Simulation summary

SnPbCs2Br3Cl3 [Cmmm, #65]
functional: GGA-PBEsol
remark: doubtful: the cell and its end members may not have kept one structure
ΔH_mix relative to Cs2PbSnBr6 (P4/mmm) and Cs2PbSnCl6 (P4/mmm): 2.202 meV per atom